Calculations on the gas-phase ligand exchange Co(acac)2 + Si2H6 → CoH(acac) + CH3C(O)CHC(CH3)OSiH2SiH3 (acac: acetylacetonate) with ωB97X-D3(BJ) yield a Co–H internuclear separation for the new bond in the first-listed product of 1.58 Å, a Mayer bond index for the Co-H bond formed in the first product of 0.98, a Hirshfeld stockholder charge on the first product's cobalt atom of 0.37 e, a newly formed Si–O bond distance in product 2 of 1.70 Å, a Mayer bond order (MBO) of the newly formed Si–O bond in the second product of 1.09 and a q$_{Hirshfeld}$(Si) at the reaction site in the second product of 0.28 e.